First-principles data

DSH gives C6Cl4O2 (space group P21/c) (+1.5% biaxial strain in the (001) plane) a calculated Eg (direct) of 4.475 eV. r²SCAN predicts that cubic Cd6HfO8 (space group Fm-3m) (at 2 GPa) has a calculated Eg (direct) of 0.729 eV. GGA-PBEsol predicts that rhombohedral InGa6P4As3 (space group R3m) has a calculated Eg (direct) of 0.752 eV. HSE predicts that hexagonal LuAgO2 (space group P63/mmc) (+2.25% shear strain between [0001] and [1-100]) has a calculated Eg (direct) of 4.003 eV, an elastic strain energy of 0.299 meV atom⁻¹ and a σ_shear of 0.255 GPa. TASK gives monoclinic LiLa2TaO6 (space group P21/c) (at 12 GPa) a calculated Eg (direct) of 5.096 eV. B1WC predicts that tetragonal GeCl2F (space group I4/mmm) has a calculated Eg (direct) of 2.678 eV. DD-r2SCANH predicts that orthorhombic BaGa2Se4 (space group Cccm) (+2.25% biaxial strain in the (010) plane, other dimensions held) has a calculated Eg (direct) of 3.493 eV. HSE gives rhombohedral Cd6HgSe7 (space group R3m) a calculated Eg (direct) of 1.032 eV.